Simulation summary

TASK gives a near-interface H interstitial at HfO2 on GaAs(110) (0.2 Å into the GaAs from interface 2, the lower (110) face of GaAs against HfO2, bonded to 1 O at charge +1, bonded to 2 Hf at charge -1) (remark: one site in one model; its depth differs with its charge; the same calculation in HSE06 missed its lab check) an effective correlation energy U (charge 0) of -1.66 eV.
r²SCAN predicts that interstitial C near the interface of HfO2/SiO2 on Si(001) (model 2) (0.1 Å into the amorphous SiO2 from interface 3, the second interface of SiO2 with HfO2, bonded to 2 O + 1 Si at charge +2, bonded to 1 Hf + 1 O + 1 Si at charge -1) (remark: one site in one model; includes a wider rearrangement of the stack; not converged with the cell's size; the same calculation in HSE06 missed its lab check) has an effective correlation energy U (charge +1) of -0.18 eV and an effective correlation energy U (charge 0) of 0.58 eV.
TASK gives a Si vacancy near the interface of pseudomorphic Si on Si0.75Ge0.25(001) (2.1 Å into the Si0.75Ge0.25 from interface 1, at a site bonded to 4 Si) (remark: one site in one model; a nearby site is lower; a lower state of another sort isn't counted; the same calculation in HSE06 missed its lab check) an effective correlation energy U (charge +1) of 0.12 eV, an effective correlation energy U (charge 0) of 0.55 eV and an effective correlation energy U (charge -1) of 0.03 eV.
TASK gives the In_As point defect near the HfO2/In-terminated InAs(001) heterointerface (5.0 Å into the InAs from interface 2, the lower cation-terminated (001) face of InAs against HfO2, at a site bonded to 4 In) (remark: one site in one model; includes a wider rearrangement of the stack; its depth differs with its charge; the same calculation in HSE06 missed its lab check) an effective correlation energy U (charge +3) of -0.36 eV.